compound	case	method	lowest ω_opt(Γ) (< 0 if imaginary) [cm-1]
cubic ceric oxide	[111] axis strained uniaxially by +2%	PBEsol	266.4